Simulation summary

Ru(C6H6)(chd)/purge/O2/purge cycle for thermal Ru ALD on Ru(0001), doses: 10 Pa for 2 s then 100 Pa for 10 s, with 5 s purges, chd: 1,3-cyclohexadiene / a mean-field microkinetic model on optB88-vdW//rev-vdW-DF2 (worse than guessing on published processes) (remark: this model missed its lab check; depends on steps whose barriers are unknown; the model has no sink for the precursor's carbon, so any that stays limits growth; no growth of Ru, with solid RuO2 favoured; that may be false, as this functional puts deposition too far uphill) / net number of Ru atoms deposited per unit area per cycle at 100 °C 0.00 atoms/nm² / net number of Ru atoms deposited per unit area per cycle at 200 °C 0.00 atoms/nm²
RuSi growth by thermal ALD on CsCl-type RuSi(110) with Ru/Si termination (RuCl4 pulsed first, Si2H6 second), doses: 10 Pa for 2 s then 100 Pa for 10 s, with 5 s purges / a mean-field microkinetic model on rev-vdW-DF2 (worse than guessing on published processes) (remark: this model missed its lab check; growth from the precursor alone may be false; some by-products' volatility is assumed; whether it grows is reversed if a metal atom can join or leave the film with one halogen; self-limited growth, off the film's composition; the amount may depend on the film's assumed reach) / net number of Ru atoms deposited per unit area per cycle at 300 °C 11 atoms/nm² / net number of Si atoms deposited per unit area per cycle at 300 °C 16 atoms/nm²